First-principles data

Crystal	Symmetry	Case	Theory	Remark	Result	experimental value
tetragonal Fe₄YGe₂	P4₂/mnm	(1 0 0) face, 10.7-Å-thick slab	DFT-r2SCAN	doubtful	work function φ 4.5 eV	-
trigonal SrSbAsO₆	P312	neutral As interstitial, 27-site supercell	DFT-r2SCAN	-	calculated widest gap in the density of states around EF 0.913 eV; calculated gap between the highest occupied and lowest unoccupied levels 0.913 eV	-
corundum-type In₂O₃	R3̄c	H on the O site, 1 of 24 replaced	DFT-HSE06	-	calculated widest gap in the density of states around EF 2.857 eV; calculated gap between the highest occupied and lowest unoccupied levels 0.000 eV	undoped In2O3 (corundum (α), R-3c): optical gap = 3.7 eV
RhAgRb₂Cl₆	-	(101̄0)-oriented film, ≈12-Å-thick layer with the outermost Rb substituted by K, indices in the ordered crystal's lattice basis	DFT-HSE06	-	calculated minimum direct energy gap 3.036 eV	-
cubic WV	Fd3̄m	(1 1 0) face, 8.7-Å-thick slab	DFT-r2SCAN	-	work function φ 4.9 eV	-
BaFe2F8	C2	-	PBEsol+DMFT	-	long-time d-shell moment in the paramagnet (maximum over sites) 4.802 Bohr magnetons; maximum instantaneous local moment of a d shell 4.820 Bohr magnetons	-
monoclinic Bi₄AuPd	P2₁/c	(0 1 0) face, 6.8-Å-thick slab	DFT-HSE06	-	calculated energy band gap 0.0 eV	-
orthorhombic Ga₂CuBa	Cmcm	(0 0 1) face, 10.6-Å-thick slab	EV93	-	calculated energy band gap 0.0 eV	-
Rb2OsO2F4	C2/m	neutral Rb vacancy, 36-atom cell, from the pure elements	SevenNet-0 (machine-learned potential)	-	energy of formation 3.5 eV	-
cubic InAu₂Dy	Fm3̄m	(1 1 0) face, 4.9-Å-thick slab	PBEsol+SOC	-	work function φ 3.6 eV	-
HfVS2Se2	-	sheet	DFT-PBEsol	-	net magnetic moment μ 0.2 μ_B/atom	-
monoclinic ordered Cd₀.₂Hg₀.₂Zn₀.₆Se	Cm	-	mTASK	-	median energy of optical transitions 6.817 eV	-
CdHg3S2TeSe	Imm2	-	N12	-	formation energy per atom -0.2 eV/atom	-
Pb8Te	I4/mmm	(001) surface, 5.0 Å film	HSEsol	doubtful: it includes the strain energy of another functional's geometry	surface energy σ 0.3 J/m²	-
tetragonal Ni₂PdPt₂Fe₅	P4/mmm	(1 1 0) face, 7.4-Å-thick slab	DFT-r2SCAN	-	net magnetic moment μ 1.8 μ_B/atom	-
TaCo4	I4/m	-	DFT-r2SCAN	-	calculated energy band gap 0.0 eV	-